First-principles data

crystal & space group & case & functional & atomic volume [Å3/atom] \\
\hline
ordered In$_{0.6}$Al$_{0.4}$As & R3m, No. 160 & uniaxial strain ∥ [0001]: +3% & MACE-MPA-0 (machine-learned potential) & 27 \\